formula	space group	case	method	remark	result
Zn4Pt5Fe	P4/mmm	-	r2SCAN+rVV10	-	theoretical energy band gap 0.00 eV
AlGa2InAs4	I-42m	Sb atom occupying an As lattice site, substitution level 1/16	SCAN0	-	theoretical width of the largest electronic gap close to E_F 1.911 eV; theoretical gap between the highest occupied and lowest unoccupied levels 1.911 eV
AgCa2N	Cmcm	neutral interstitial Ag, 32-atom supercell, elemental reference states	DFT-r2SCAN	-	ΔE_f 0.43 eV
(001)-oriented TlK2Br3 surface	Immm	13.9 Å slab	DFT-HSE06	-	E_vac − E_VBM 5.57 eV
Ni3Ge4	C2/m	(001) surface, 4.7 Å film	DFT (LDA)	-	work function Φ 4.51 eV
(11-20)-oriented Ru4WTi3 surface	R-3m	10.8 Å slab	DFT-PBEsol	-	theoretical energy band gap 0.00 eV
Al3Ga2As2Sb3	R3m	In atom occupying an Al lattice site (next to 3 As and 1 Sb), substitution level 1/12	DFT-r2SCAN	-	substitution energy 0.16 eV
U2IrC2	I4/mmm	neutral H interstitial, 25-atom cell	DFT-PBEsol	-	maximum displacement of a host atom from its unrelaxed position 0.121 Å
Ti4PdNi3	Cm	-	RPA@r2SCAN	doubtful: it includes the strain energy of another functional's geometry	energy relative to the composition-weighted average of NiTi and PdTi in their P21/m forms 39.05 meV atom⁻¹
Ir4Mo11Cd	Immm	closely spaced impurity pair	HSEsol	-	DOS within ~0.4 eV of E_F 0.778 states/eV per atom
VRbOBr4	C2	neutral interstitial O, 28-atom supercell, elemental reference states	DFT (LDA)	doubtful: it includes the strain energy of another functional's geometry	ΔE_f -0.87 eV
(100)-oriented NbK2RbO4 surface	I-42m	14.8 Å slab	HISS	doubtful: it includes the strain energy of another functional's geometry	surface formation energy 0.43 J m⁻²
HgCd6SeTe6	R3m	Sb atom occupying a Te lattice site (site 4 of 6), substitution level 1/18	MS-PBEl	doubtful: the moment doesn't fit the electron count, so bands are partly filled on this k-mesh	cell spin magnetic moment 0.555 μB; largest local magnetic moment (spin contribution) 0.062 μB
Sn2Mg6O	P-3m1	-	DFT-PBEsol	-	ΔE_f -0.67 eV/atom
orthorhombic ZnSiN2	Pna21	Ni substituting for Zn, 1 in 8	DFT-HSE06	-	theoretical width of the largest electronic gap close to E_F 3.661 eV; theoretical gap between the highest occupied and lowest unoccupied levels 3.661 eV; cell spin magnetic moment 2 μB; largest local magnetic moment (spin contribution) 1.660 μB
Zr6ZnN	P-1	Bi substituting for Zr (13-fold site), 1 in 18	DFT-r2SCAN	-	DOS within ~0.4 eV of E_F 0.715 states/eV per atom